First-principles data

Formula & Space group & System & Theory & Remark & Result \\
\hline
SnSO₄ & Pnma & electrons & r²SCAN + spin-orbit coupling & - & thermoelectric power (TEP) at 300 K with doping of 1e+18 per cubic centimetre -554 μV/K; thermoelectric power (TEP) at 300 K with doping of 1e+19 per cubic centimetre -357 μV/K; thermoelectric power (TEP) at 300 K with doping of 1e+20 per cubic centimetre -172 μV/K; thermoelectric power (TEP) at 300 K with doping of 1e+21 per cubic centimetre -62 μV/K \\
Cs2GeF6 & Fm-3m & holes & r²SCAN + spin-orbit coupling & The holes are so heavy that they may hop rather than move in bands, which the calculation assumes & thermoelectric power (TEP) at 300 K with doping of 1e+18 per cubic centimetre 888 μV/K; thermoelectric power (TEP) at 300 K with doping of 1e+19 per cubic centimetre 689 μV/K; thermoelectric power (TEP) at 300 K with doping of 1e+20 per cubic centimetre 490 μV/K; thermoelectric power (TEP) at 300 K with doping of 1e+21 per cubic centimetre 291 μV/K \\
Nb9VO25 & I-4 & electrons & r²SCAN + spin-orbit coupling & - & thermoelectric power (TEP) at 300 K with doping of 1e+18 per cubic centimetre -590 μV/K; thermoelectric power (TEP) at 300 K with doping of 1e+19 per cubic centimetre -392 μV/K; thermoelectric power (TEP) at 300 K with doping of 1e+20 per cubic centimetre -190 μV/K; thermoelectric power (TEP) at 300 K with doping of 1e+21 per cubic centimetre -23 μV/K \\
SrVAsO₆ & P3̄1c & electrons & HSE06 + spin-orbit coupling & - & thermoelectric power (TEP) at 300 K with doping of 1e+18 per cubic centimetre -609 μV/K; thermoelectric power (TEP) at 300 K with doping of 1e+19 per cubic centimetre -410 μV/K; thermoelectric power (TEP) at 300 K with doping of 1e+20 per cubic centimetre -214 μV/K; thermoelectric power (TEP) at 300 K with doping of 1e+21 per cubic centimetre -46 μV/K \\
CsLiMoO₄ & F4̄3m & electrons & r²SCAN + spin-orbit coupling & - & thermoelectric power (TEP) at 300 K with doping of 1e+18 per cubic centimetre -719 μV/K; thermoelectric power (TEP) at 300 K with doping of 1e+19 per cubic centimetre -521 μV/K; thermoelectric power (TEP) at 300 K with doping of 1e+20 per cubic centimetre -325 μV/K; thermoelectric power (TEP) at 300 K with doping of 1e+21 per cubic centimetre -144 μV/K \\
Ag₂InAlO₄ & P3̄m1 & holes & r²SCAN + spin-orbit coupling & The undoped crystal's own electrons and holes change the coefficient by 10 μV/K or more up to 10¹⁸ per cm³ at 900 K, and the second set's often at heavier doping and lower temperature too. Those values hang on the gap, and on giving electrons and holes the same relaxation time. r2SCAN usually makes a gap too narrow. HSE06 gives these bands a gap of 2.03 eV & thermoelectric power (TEP) at 300 K with doping of 1e+18 per cubic centimetre 782 μV/K; thermoelectric power (TEP) at 300 K with doping of 1e+19 per cubic centimetre 583 μV/K; thermoelectric power (TEP) at 300 K with doping of 1e+20 per cubic centimetre 385 μV/K; thermoelectric power (TEP) at 300 K with doping of 1e+21 per cubic centimetre 187 μV/K \\
CaCu₂S₂ & P3̄m1 & electrons & HSE06 + spin-orbit coupling & - & thermoelectric power (TEP) at 300 K with doping of 1e+18 per cubic centimetre -305 μV/K; thermoelectric power (TEP) at 300 K with doping of 1e+19 per cubic centimetre -130 μV/K; thermoelectric power (TEP) at 300 K with doping of 1e+20 per cubic centimetre -35 μV/K \\
Pb₃Mg₃(TeO₆)(PO₄)₂ & P321 & electrons & r²SCAN + spin-orbit coupling & - & thermoelectric power (TEP) at 300 K with doping of 1e+18 per cubic centimetre -428 μV/K; thermoelectric power (TEP) at 300 K with doping of 1e+19 per cubic centimetre -235 μV/K; thermoelectric power (TEP) at 300 K with doping of 1e+20 per cubic centimetre -81 μV/K; thermoelectric power (TEP) at 300 K with doping of 1e+21 per cubic centimetre -16 μV/K \\
WTe₂ & P6̄m2 & holes & HSE06 + spin-orbit coupling & - & thermoelectric power (TEP) at 300 K with doping of 1e+18 per cubic centimetre 459 μV/K; thermoelectric power (TEP) at 300 K with doping of 1e+19 per cubic centimetre 266 μV/K; thermoelectric power (TEP) at 300 K with doping of 1e+20 per cubic centimetre 95 μV/K; thermoelectric power (TEP) at 300 K with doping of 1e+21 per cubic centimetre 24 μV/K \\
δ-Y₂S₃ & - & holes & r²SCAN + spin-orbit coupling & - & thermoelectric power (TEP) at 300 K with doping of 1e+18 per cubic centimetre 494 μV/K; thermoelectric power (TEP) at 300 K with doping of 1e+19 per cubic centimetre 298 μV/K; thermoelectric power (TEP) at 300 K with doping of 1e+20 per cubic centimetre 123 μV/K; thermoelectric power (TEP) at 300 K with doping of 1e+21 per cubic centimetre 42 μV/K \\
La₂Si₄CN₆ & Pnma & holes & HSE06 + spin-orbit coupling & - & thermoelectric power (TEP) at 300 K with doping of 1e+18 per cubic centimetre 552 μV/K; thermoelectric power (TEP) at 300 K with doping of 1e+19 per cubic centimetre 355 μV/K; thermoelectric power (TEP) at 300 K with doping of 1e+20 per cubic centimetre 168 μV/K; thermoelectric power (TEP) at 300 K with doping of 1e+21 per cubic centimetre 48 μV/K \\
SrSnS₂ & P2₁/c & holes & HSE06 + spin-orbit coupling & - & thermoelectric power (TEP) at 300 K with doping of 1e+18 per cubic centimetre 399 μV/K; thermoelectric power (TEP) at 300 K with doping of 1e+19 per cubic centimetre 210 μV/K; thermoelectric power (TEP) at 300 K with doping of 1e+20 per cubic centimetre 71 μV/K; thermoelectric power (TEP) at 300 K with doping of 1e+21 per cubic centimetre 36 μV/K \\
Ru₂TiSi & Fm3̄m & electrons & HSE06 + spin-orbit coupling & - & thermoelectric power (TEP) at 300 K with doping of 1e+18 per cubic centimetre -480 μV/K; thermoelectric power (TEP) at 300 K with doping of 1e+19 per cubic centimetre -285 μV/K; thermoelectric power (TEP) at 300 K with doping of 1e+20 per cubic centimetre -113 μV/K; thermoelectric power (TEP) at 300 K with doping of 1e+21 per cubic centimetre -28 μV/K \\
NaSrP & P6̄2m & holes & r²SCAN + spin-orbit coupling & - & thermoelectric power (TEP) at 300 K with doping of 1e+18 per cubic centimetre 446 μV/K; thermoelectric power (TEP) at 300 K with doping of 1e+19 per cubic centimetre 253 μV/K; thermoelectric power (TEP) at 300 K with doping of 1e+20 per cubic centimetre 96 μV/K; thermoelectric power (TEP) at 300 K with doping of 1e+21 per cubic centimetre 83 μV/K \\
ZnAl₄As₄Se & R3m & electrons & HSE06 + spin-orbit coupling & - & thermoelectric power (TEP) at 300 K with doping of 1e+18 per cubic centimetre -469 μV/K; thermoelectric power (TEP) at 300 K with doping of 1e+19 per cubic centimetre -275 μV/K; thermoelectric power (TEP) at 300 K with doping of 1e+20 per cubic centimetre -108 μV/K; thermoelectric power (TEP) at 300 K with doping of 1e+21 per cubic centimetre -22 μV/K \\
Ca3LaRhO6 & R-3c & electrons & r²SCAN + spin-orbit coupling & - & thermoelectric power (TEP) at 300 K with doping of 1e+18 per cubic centimetre -789 μV/K; thermoelectric power (TEP) at 300 K with doping of 1e+19 per cubic centimetre -591 μV/K; thermoelectric power (TEP) at 300 K with doping of 1e+20 per cubic centimetre -393 μV/K; thermoelectric power (TEP) at 300 K with doping of 1e+21 per cubic centimetre -198 μV/K \\